Calculated properties

Crystal & Space group & Method & Remark & Mixing enthalpy with respect to Cmmm NaLaTi$_2$O$_6$ and Cmmm NaLaZr$_2$O$_6$ [meV per atom] \\
\hline
NaLaZrTiO6 & P2/m & MACE-MPA-0 (machine-learned potential) & doubtful: the cell and its end members may not have kept one structure & 18.38 \\